First-principles data

Within r2SCAN, RuRh2Pt3 (P2_1/m) is found to have an average net Bader charge per Ru atom of 0.42 e, an average net Bader charge per Rh atom of 0.14 e and an average net Bader charge per Pt atom of -0.23 e.

1T-TiS2 (P-3m1) was studied in r²SCAN+rVV10, where its magnitude of e²qQ/h at the S site equals 1.97 MHz and its highest nuclear quadrupole resonance frequency of sulfur equals 0.983 MHz.

Within r²SCAN+U+rVV10, KTl2MnCl6 (P-1) is found to have a mean energy of the filled manganese 3d states measured from the valence band edge of -3.73 eV, a chlorine 3p occupation number per atom of 5.5 and a mean energy of the filled chlorine 3p states measured from the valence band edge of -1.88 eV.

Li2MnTiSe4 (P2/m) was studied in r2SCAN, where its magnetic moment per atom equals 0.62 μB per atom.